Simulation summary

- Mg2VO4 (space group Fd-3m), spins ferromagnetic: r2SCAN meta-GGA formation energy from the elements -2.86 eV per atom
- Cr₃GaB₄ (space group Pmmm): PET-OMat-S (machine-learned potential) formation energy from the elements -0.34 eV per atom
- ScZn₂ (space group I4/mmm): DFT (PBEsol) formation energy from the elements -0.26 eV per atom
- MoSeTe (space group P-3m1): TPSS (remark: doubtful: it includes the strain energy of another functional's geometry) formation energy from the elements -0.44 eV per atom